First-principles data

r2SCAN meta-GGA gives Mg$_2$B in P$\bar{3}$m1 an incompressibility of 68 GPa. r2SCAN meta-GGA gives WAl in Fd$\bar{3}$m an incompressibility of 217 GPa. r²SCAN+rVV10 gives Zr$_3$Ge in P4$_2$/n an incompressibility of 118 GPa. r2SCAN meta-GGA gives Ni$_{15}$Si$_{24}$Bi in P3m1 an incompressibility of 156 GPa. r2SCAN meta-GGA gives KNaMg3O4 in Cm an incompressibility of 82 GPa. r²SCAN+D4 predicts that ScSe3 in Cmcm has an incompressibility of 57 GPa. r²SCAN+rVV10 predicts that pyrochlore Cd$_2$Ta$_2$O$_7$ has an incompressibility of 178 GPa. r2SCAN meta-GGA gives chalcopyrite BeSnP$_2$ an incompressibility of 79 GPa. r2SCAN meta-GGA predicts that Al$_4$CO$_4$ in Cmc2$_1$ has an incompressibility of 138 GPa. r2SCAN meta-GGA gives Sr7CuTi6Ir2O24 in Cm an incompressibility of 170 GPa. r2SCAN meta-GGA predicts that Zr$_3$ZnC in Cmcm has an incompressibility of 130 GPa. r²SCAN+rVV10 gives Cs8Cu16AuV7Se32 in P1 an incompressibility of 23 GPa.